formula & system & method & remark & result \\
\hline
otherwise H-covered 4H-SiC(000-1) with bilayer steps & reaction CH3* + H* → CH2* + H2(g) (elimination from an adsorbed fragment; the group's H leaves with the other site's H, and its C atom bonds to that site) at two neighbouring atoms of a step's edge (Si-CH3 and Si-H), 2.62 nm² cell & transition-state theory on HSE06-D3(BJ)//r²SCAN+rVV10 & not checked against measurements & log10 of the rate constant of crossing the barrier in s⁻¹ (1100 °C) -0.4; log10 of the rate constant of crossing the barrier in s⁻¹ (1350 °C) 1.8; log10 of the rate constant of crossing the barrier in s⁻¹ (1600 °C) 3.5 \\
clean Ru(0001) & reaction Ru(chd)(CO)3 → Ru(chd)(CO)2* + CO* (Ru(chd)(CO)3 = tricarbonyl(1,3-cyclohexadiene)ruthenium) at a full inhibitor layer of (dimethylamino)trimethylsilane (bound by SiMe3(NMe2) → SiC5H14N* + ½ H2; 1.9 per nm²), 1.57 nm² supercell & rev-vdW-DF2//r²SCAN+rVV10 & not checked against measurements; the inhibitors move aside, over an unknown barrier; the top may be a constrained point on the way into the layer & transition-state energy (relative to the separated reactants) -0.22 eV; shift of the transition-state energy by the inhibitor (inhibited less uninhibited surface, each at its best site) 3.22 eV \\